Simulation summary

Task: estimate the r²SCAN + transition-state theory result for interstitial H in amorphous In-Sn-Zn oxide (In:Sn:Zn = 3:1:2) (mean over samples) (remark: a learned potential made the glass; the activation energy is too high, to judge by measurements on In-Ga-Zn oxides).
Answer: activation energy of the defect's diffusivity (charge +1, 100 to 400 °C) 1.08 eV

Q: What does r²SCAN-D4//ωB97X-D3(BJ) give for the gas-phase reaction Nb(CH3)3Cl2 + N2H4 → Nb(NH2NH)(CH3)2Cl2 + CH4 (remark: the same calculation in ωB97M-V missed its lab check on activation energies)?
A: The activation enthalpy at 298 K (from separated reactants, singlet path) is -1.0 kJ/mol.

Task: estimate the DFT-r2SCAN result for an O atom (bonded to 1 In and 2 Ga; to 1 In and 3 Ga without the defect; 2.04 Å from the defect) at an O vacancy (charge +2; the missing O was bonded to 2 In and 1 Ga; nearest metals Ga at 2.2 Å, In at 2.5 Å, Ga at 2.5 Å, In at 2.9 Å and In at 3.5 Å) in amorphous In-Ga mixed oxide with a molar In-to-Ga ratio of 1:2 (remark: such values missed their lab check; a learned potential made the glass).
Answer: quadrupole coupling C_Q of ¹⁷O 4.58 MHz and field-gradient asymmetry η 0.55

Task: estimate the optB88-vdW//rev-vdW-DF2 result for the reaction Rh(C2H4)2(Cp)* → Rh(C2H4)2* + (Cp)* on Rh(111) precovered with 5.1 O per nm² (1.57 nm² cell) (remark: the same calculation in rev-vdW-DF2 missed its lab check on clean surfaces' barriers; any barrier to entering the layer is left out; only an estimate, as no saddle converged).
Answer: energy of the transition state relative to the gas-phase reactant -0.46 eV

Task: estimate the DFT-r2SCAN result for MnP-type NiSi with Ti substituted on Si sites at the (101) twin boundary (one impurity atom per 1.01 nm²) (remark: not checked against measurements).
Answer: segregation energy from a substitutional site in bulk NiSi (negative if bound) (most stable site) -1.03 eV

Task: estimate the r²SCAN+rVV10 result for the reaction Si-O + CH3OH → Si-OCH3 + H-O of one molecule with one Si-O bond in amorphous HfSiO4 (mean over 3 typical bonds) (remark: barely checked against measurements; a learned potential made the glass; probably about 0.2 eV too low, to judge by coupled cluster on molecules; the search is unsure in glasses with a metal; at some sites the attacked bond doesn't fully break; at some sites a higher saddle may lie on the way; at some sites it includes the molecule's move from another atom, where it may react more easily).
Answer: activation barrier (from the molecule's lowest state beside the bond) 1.62 eV

Q: What does B3LYP-D4/C-PCM give for the third transition state in the aqueous cleavage of the Si-O bond of SiF3-OAl(OH)2(H2O) (a cluster model of a silicate of Al) by acid hydrolysis with H3O⁺ (3 further explicit waters, etchant at 1 mol/L, associative path; at this point: Si-O breaks and H transfer)?
A: The Si-O distance (bond to the leaving group) is 2.912 Å and the magnitude of the imaginary frequency is 115 cm-1.

Q: What does r²SCAN on HSE06 geometries give for the Cu_{i}–Sr_{Hf} complex in monoclinic HfO2 (P2_1/c, #14) (charge +2, spin 1/2, about C1 symmetry, nucleus: Hf with 7 O at 2.03 to 2.26 Å, 3.12 Å from the atom with the most spin) (remark: the isotropic part lacks core polarization)?
A: The isotropic ¹⁷⁷Hf hyperfine coupling a is -7.02 MHz and the axial ¹⁷⁷Hf hyperfine coupling b (A∥ = a + 2b) is -0.34 MHz.

Q: What does HSE06 (partly with r²SCAN force constants) + T-matrix give for Sb_{Ga} in β-Ga2O3 (Ga_oct site, q = 0) (remark: not checked against measurements)?
A: The lowest resonant phonon-scattering frequency (sharp or broad, from the scattering phase shifts) is 1.8 THz.

Task: estimate the r²SCAN+rVV10 result for a nonpolar o-phase (Pbcn) Hf0.5Zr0.5O2 (111) film with 2 layers of metal ions and vacuum on both sides (indices based on a 4.9 × 5.7 × 5.2 Å unit cell, layered Hf/Zr ordering, bare surfaces) (remark: not checked against measurements; it may have no barrier to the lower form; only metastable).
Answer: mean bond length of O bound to 2 cations (at the face with the lower vacuum level) 1.98 Å, mean Bader charge of O bound to 2 cations (at the face with the lower vacuum level) -1.27 e, mean bond length of O bound to 3 cations (at the face with the lower vacuum level) 2.14 Å and mean Bader charge of O bound to 3 cations (at the face with the lower vacuum level) -1.33 e

Task: estimate the PBEsol on r²SCAN geometries result for In dissolved in hexagonal NbSi2 (P6_222, #180) (chemical-potential range limited by precipitation of the pure elements or by vacancies forming spontaneously, without other compounds as competing phases) (remark: the same calculation in r2SCAN missed its lab check).
Answer: equilibrium activation energy of diffusion by Si vacancies, from its most stable site (Nb-rich) 2.48 eV and equilibrium activation energy of diffusion by Si vacancies, from its most stable site (Si-rich) 3.46 eV

Task: estimate the r²SCAN+rVV10 result for a Fe atom (in C4FeO4; bonded to 4 C, and to N of the surface) of the adsorbed product of the step Fe(CO)5 → Fe(CO)4* + CO on β-Si3N4(0001) slab terminated by 6.0 NH2 and 6.0 NH per square nanometer of surface (adsorbate coverage of 0.67 per nm²) (remark: the product may have lower forms).
Answer: shortest bond length Fe-C 1.74 Å, longest bond length Fe-C 1.79 Å, bond length Fe-N (to the surface) 2.09 Å and height above the adsorbate-free surface's top heavy atom 2.0 Å

Q: What does HSE06 on r²SCAN geometries give for an In atom (neighbours O at 2.07, 2.13, 2.18 and 2.19 Å; H at 1.85 Å; nearest metal In at 3.15 Å; 1.85 Å from the defect) at an O vacancy holding two H (charge 0; as two H on metals; the missing O was bonded to 3 In; nearest metals In at 2.0 Å, In at 2.1 Å, In at 2.2 Å, In at 3.3 Å and Zn at 3.3 Å) in amorphous In-Zn oxide (In:Zn = 5:1) (remark: such values missed their lab check, which had only other elements; a learned potential made the glass)?
A: The quadrupole coupling C_Q of ¹¹⁵In is 146 MHz and the field-gradient asymmetry η is 0.77.

Q: What does DFT-r2SCAN give for an In atom (bonded to 6 O; 3.95 Å from the defect) at an O vacancy (charge +2; the missing O was bonded to 2 In and 2 Zn; nearest metals In at 2.2 Å, Zn at 2.2 Å, In at 2.3 Å, Zn at 2.8 Å and Zn at 3.4 Å) in amorphous In-Zn mixed oxide with a molar In-to-Zn ratio of 1:2 (remark: not checked against measurements; a learned potential made the glass; without the cell's charged background, about 0.2 eV higher per unit of positive charge; with the core hole its sign may differ)?
A: The initial-state In 1s binding-energy shift (relative to its element's mean in the defect-free film) is -0.17 eV and the initial-state In 1s binding-energy shift (relative to the same atom without the defect) is 0.18 eV.

Task: estimate the DFT-r2SCAN result for amorphous Ru46W28N26 with one W atom replaced by Sn (avg. over sites) (remark: not checked against measurements; a learned potential made the glass; only 2 sites gave a value; sites were chosen for an easy hop of the host's atom).
Answer: barrier to hop into a neighbouring W vacancy 1.60 eV

Task: estimate the BEEF-vdW on rev-vdW-DF2 geometries result for an ordered monolayer of the alkyne C14H26 (R-C≡CH → RCC* + ½ H2, R = dodecyl) on pristine RuAl(110) (3.99 × 10¹⁴ molecules/cm², 1 per cell) (remark: not checked against measurements; r2SCAN+rVV10's magnetism here may be an artefact).
Answer: reaction energy per molecule (from the uncoated surface and the gas, negative if favourable) -2.56 eV and work function of the uncoated surface 4.91 eV